Computed values

compound; case; method; remark; result
m-HfO₂; substitutional Te on the O site, charge +2, on the O site with 3 Hf at 2.04 to 2.14 Å, atom: O with 3 Hf at 2.09 to 2.26 Å and 1 Te at 2.21 Å, 2.2 Å from the defect; r²SCAN; -; "QTAIM atomic charge of O in the ground state -1.26 e; change in O Bader charge relative to the perfect crystal 0.03 e"
hydroxylated α-Al₂O₃(0001) surface with 15.3 bridging OH groups per nm²; "surface O atom (bonded to 2 Al, and to Ta of the adsorbate; accepting an H bond from O; level with the adsorbate-free surface's top heavy atom) beside the adsorbed product of the step O-H* + Ta(NtBu)(NEt2)3 → O-Ta(NtBu)(NEt2)2* + HNEt2, coverage 0.73 per nm²"; r²SCAN on r²SCAN+rVV10 geometries; the product may have lower forms; "Q_Bader of O (ground state) -1.49 e; atoms-in-molecules (AIM) charge on O with the core vacancy present and its charge counted -0.88 e"
α-cristobalite SiO2(101) with 4.9 single silanols per nm²; "O atom (in C5H5O3Ru; bonded to 2 O) of the adsorbed product of the step O-Ru(C5H5)* + O3 → O-Ru(C5H5O3)* (earlier: RuCp2 binds at O-H and loses Cp as CpH), coverage 0.61 per nm²"; r²SCAN on r²SCAN+rVV10 geometries; the product may have lower forms; Q_Bader of O (ground state) -0.05 e